α-cristobalite SiO₂(101) with 4.9 Q³ silanols/nm², C atom (in a molecule with no bond to the surface; bonded to H, 2 C and Co; one of 5 alike) of intact adsorbed CoCp(CO)2, adsorption density 0.61 nm⁻²
functional: r2SCAN ΔSCF on r2SCAN+rVV10 geometries
remark: not checked against measurements
core-level C 1s binding-energy shift (relative to C bonded to H, 2 C and Co in gaseous CoCp(CO)2): 0.05 eV
initial-state part of the C 1s shift (relative to C bonded to H, 2 C and Co in gaseous CoCp(CO)2): 0.71 eV